Simulation summary

At the SevenNet-0 (machine-learned potential) level, a neutral Fe-on-Pd antisite defect in VFePtPd [I-4m2, tetragonal] (32-atom supercell, elemental reference states) shows a defect formation energy of 0.21 eV.
At the mBEEF level, Na on the Ba site (12-fold site) in Ba3SrNb2O9 [P-3m1, trigonal] (site fraction 1/9) shows a net spin moment of the cell of 1 μB and a largest spin moment on one atom of 0.135 μB.